At the DFT (r2SCAN) level, the recoil ejection of SiO from the surface of H-capped Si0.5Ge0.5(100)-(2×1) surface (one H per dimer atom) to which 6.5 O per nm² have been added (kick along the outward normal to the group SiO as a whole with ligands that it shared with its neighbours, which has 2 Si-Si, 1 Si-Ge and 1 O-Si bonds to the surface and whose Si lies 3.56 Å below the highest atom, 1.22 nm² cell at 0 K) (remark: not checked against measurements) shows an unrelaxed removal energy of neutral SiO (all atoms fixed) of 7.77 eV.
According to r²SCAN+rVV10, the etch step (*Ge)(*GeH)2Ge(OH) + H2O(g) + NH3(g) → (*Ge)(*GeH)Ge(OH)2 + *GeH2 + NH3(g) (H2O breaking the Ge-Ge chain bond, with NH3 as the proton's relay) on hydrogen-terminated germanium (110) with one Ge-H bond per top-layer atom (1.36 nm² surface cell) (remark: this method missed its lab check on barriers) has a reaction barrier measured from the adsorbed initial state of 1.96 eV, a transition-state energy relative to the separated reactants of 1.07 eV and a ΔE‡_rev (adsorbed products → TS) of 0.40 eV.
According to DFT (r2SCAN), an O atom (bonded to 2 In and 1 Ga at 1.87 to 2.13 Å) in a-InGaO (In:Ga = 1:1) (quenched structure 7, no defects) (remark: such values missed their lab check; a learned potential made the glass) has an electric quadrupole coupling constant C_Q of the O-17 nucleus of 4.35 MHz and an electric-field-gradient (EFG) asymmetry η of 0.30.
According to HSE06 on r²SCAN geometries, a Zn atom (bonded to 4 O; to 3 O without the defect; 3.64 Å from the defect) at interstitial H (charge -1; as H on metal; nearest metals Zn at 1.6 Å, In at 1.9 Å, In at 3.1 Å, In at 3.3 Å and Zn at 3.5 Å) in a-In–Ga–Zn–O with cation ratio In:Ga:Zn = 2:1:3 (remark: such values missed their lab check; a learned potential made the glass; usually not the lowest form at this charge) has an electric quadrupole interaction constant C_Q(⁶⁷Zn) of 30.9 MHz.
At the ωB97M-V/SMD//B3LYP-D4 level, Cd(OH)(H2O)2–SeH + H2O (aqueous Cd–Se cleavage, CdSe cluster model) (extra explicit H2O: 3, medium: pure water, reaction: hydrolysis) (remark: this method missed its lab check; includes the metal's uptake of water; the metal may hold too few waters) shows an electronic energy of the reactant complex relative to the isolated reactants of -77.2 kJ/mol, an Eel(TS) − ΣE_el(isolated reactants) for Cd–Se cleavage of -12.2 kJ/mol and a ΔEel(separated reactants → product complex) of -13.8 kJ/mol.
According to DD-r²SCAN, a substitutional mercury impurity at the titanium site (Hg_Ti) in tetragonal SrTiO3 (space group I4/mcm, #140) (overall spin moment 1 μB when the defect charge is -1, 0 μB when it is -2) (remark: one charge is never the lowest (negative U); depends on the cell's size; may include a distortion of the host itself; such values missed their lab check) has an Eem for electron capture at q = -1 (vertical, if radiative) of 1.43 eV, a vertical electron photoionization energy of the defect in charge state -2 of 3.49 eV, a vertical emission energy for radiative hole capture at charge state -2 of 0.26 eV and a vertical optical ionization energy, hole to the valence band, initial charge state -1 of 2.32 eV.
According to r²SCAN+rVV10, the band of the O-H stretch of weakly hydrogen-bonded OH bonded to Mo and Si (one mode per cell) at the reacting site after the step O-MoOCl3* + H → O-MoOCl2* + HCl (earlier: MoOCl4 binds at O-H and loses Cl as HCl) on SiO2(101) (α-cristobalite, 4.9 single silanols/nm²) (cell area 1.6 nm²) (remark: such values missed their lab check in r2SCAN+rVV10; the product may have lower forms) has a harmonic frequency of 3593 cm-1 and a harmonic vibrational frequency upon H-to-D isotopic substitution of 2618 cm-1.
At the DD-PBE0 on HSE06 geometries level, the magnesium-strontium pair (Mg_Hf–Sr_Hf) in ordered Hf0.5Zr0.5O2 (space group Pc, #7) (polar orthorhombic phase, Hf and Zr in alternate (001) planes, charge -1, spin 1/2, about C1 symmetry, nucleus: O with 1 O at 1.33 Å, 1 Mg at 2.04 Å, 1 Sr at 2.42 Å and 1 Zr at 2.50 Å, 1.33 Å from the atom with the most spin) (remark: this charge is never the stable one; the sign means little, as η is near 1) shows a ¹⁷O CQ of -14.6 MHz.
At the optB88-vdW//rev-vdW-DF2 level, the reaction SiH3Cl* → SiH2Cl* + H* on Si-terminated MnP-type RhSi(011) (axes b < a < c) precovered with 4.4 CH2CHCH2 per nm² (surface cell area 1.58 nm²) (remark: the same calculation in rev-vdW-DF2 missed its lab check on clean surfaces' barriers; the layer rearranges into a higher form than its reference, and a lower one may exist; DFT didn't follow the whole path) shows a reverse Ea relative to isolated adsorbed products of 1.39 eV and an ETS − E(gas-phase reactant) of 0.46 eV.
According to HSE06 on r²SCAN geometries, an O atom (bonded to 2 In, 1 Ga and 1 Zn; to 1 In, 1 Ga and 1 Zn without the defect; 3.60 Å from the defect) at an O vacancy holding one H (charge -1; as H on metal; the missing O was bonded to 2 In and 2 Zn; nearest metals Zn at 1.7 Å, Zn at 2.0 Å, In at 2.3 Å, In at 2.4 Å and Ga at 3.5 Å) in a-In–Ga–Zn–O with cation ratio In:Ga:Zn = 5:1:3 (remark: such values missed their lab check; a learned potential made the glass; it may ionize in a larger cell; metals trap two of the electrons, and in HSE06 such forms are almost never as stable as charge +1; the sign means little, as η is near 1) has an electric quadrupole coupling constant C_Q of the O-17 nucleus of -3.22 MHz.
At the rev-vdW-DF2 level, the reaction H2O* → OH* + H* on Rh(211) precovered with 1.7 (EtCp) per nm² (1.78 nm² cell) (remark: this method missed its lab check on clean surfaces' barriers; the clean surface's cell may differ in width) shows a TS energy shift, covered minus clean surface, gas-referenced of 0.12 eV.
According to hybrid DFT (HSE06), an interface-adjacent H interstitial in the HfO2/GaAs(110) heterostructure (1.9 Å into the GaAs from interface 2, the lower (110) face of GaAs against HfO2, bonded to 1 As + 1 Ga at charge +1, bonded to 1 Ga at charge -1) (remark: one site in one model; its depth differs with its charge) has an integrated spin density in charge state +1 of 0.00 μB, a d_min of the H atom (bond to As, q = +1) of 1.530 Å and an IAO partial charge on H (charge state +1) of -0.05 e.